First-principles data

Calculations on K4TlCl5 in Immm, No. 71 with r2SCAN+rVV10 yield a nearest-neighbour K–Cl distance of 3.10 Å and a nearest-neighbour Tl–Cl distance of 3.13 Å.

With r2SCAN+rVV10, we obtain for Na4Ac3SbS8 in R-3m, No. 166 a nearest-neighbour Sb–S distance of 2.82 Å, a nearest-neighbour Ac–S distance of 2.95 Å and a nearest-neighbour Na–S distance of 2.95 Å.

Calculations on Ca3Cu4Zn2 in C2/m, No. 12 with r²SCAN yield a distance between nearest copper atoms of 2.49 Å, a nearest-neighbour Cu–Zn distance of 2.50 Å and a nearest-neighbour Ca–Cu distance of 2.92 Å.

Calculations on Ba6Bi2Al12O27 in R3, No. 146 with r²SCAN yield a nearest-neighbour Al–O distance of 1.74 Å, a nearest-neighbour Bi–O distance of 2.18 Å and a nearest-neighbour Ba–O distance of 2.67 Å.